rutile GeO2 (space group P42/mnm), Sc on Ge's site, charge 0, spin 1/2, about Cs symmetry | PBEsol on HSE06 geometries | N↑ − N↓ summed over all Ge atoms: -0.03 electrons | N↑ − N↓ summed over all O atoms: 1.04 electrons | N↑ − N↓ summed over all Sc atoms: -0.01 electrons